DFT results

| Crystal | Symmetry | Case | Functional | Remark | Core-level Ga 2p binding-energy shift (relative to the perfect crystal) [eV] |
|---|---|---|---|---|---|
| IGZO | P2/m | Al-vacancy pair (Al_{Ga}–V_{Ga}), Ga and Zn ordered in rows, charge -3, atom: Ga with 5 O at 1.87 to 2.02 Å, 3.0 Å from the defect | HSE06 ΔSCF on r2SCAN geometries | such values missed their lab check, which had only other elements | -1.41 |